[DFT-r2SCAN] InGaZnO4 (amorphous, low density, 4.75 g/cm³), O atom (bonded to 2 In, 1 Ga and 1 Zn; 3.26 Å from the defect) at an O vacancy (charge +2; the missing O was bonded to 1 In, 1 Ga and 1 Zn; nearest metals Zn at 2.0 Å, In at 2.3 Å, Ga at 2.9 Å, Zn at 3.2 Å and Ga at 3.3 Å) (remark: such values missed their lab check; a learned potential made the glass; the sign means little, as η is near 1): C_Q(¹⁷O) = 1.43 MHz, electric field gradient asymmetry parameter = 0.96